DFT results

| compound | case | functional | remark | surface excess energy per unit area, averaged over the top and bottom surfaces and referenced to the crystal and free NH3 and H2O at 0 K [J m⁻²] | energy with respect to the bulk monoclinic (P21/c) phase and isolated NH3 and H2O molecules at 0 K [meV per cation] | ΔE above the lowest-energy configuration found for the same film [meV per cation] |
|---|---|---|---|---|---|---|
| freestanding (011)-oriented ZrO2 thin film 8 cation layers thick, cut from the ferroelectric orthorhombic Pca2_1 phase | polar along c, each face carrying 1 NH in place of 1 O per 38 Å² | r2SCAN+rVV10 | not checked against measurements; includes the effect of the field from its faces' net charge; it may have no barrier to the lower form; only metastable | 2.405 | 744.7 | 96 |